First-principles data

According to DFT (PBEsol), a (100)-oriented FeLuO3 orthoferrite surface (5.5 Å thin film) (remark: doubtful: the result may have an error that comes from the set-up or the analysis) has a largest spin moment on one atom of 2.427 μB.

At the DFT (PBEsol) level, a (100)-oriented Br6Li2MnTl surface [P-1, triclinic] (10.4 Å thin film) shows a largest spin moment on one atom of 3.650 μB.

At the DFT (PBEsol) level, MnO6RaTe [P312, trigonal] shows a largest spin moment on one atom of 2.495 μB.

At the r2SCAN meta-GGA level, a (0001)-oriented Ga4Mn3 surface [R-3m, rhombohedral] (6.5 Å thin film) (remark: doubtful: the cells may be in different spin or electronic states, so their differences needn't come from the stated change) shows a largest spin moment on one atom of 3.627 μB.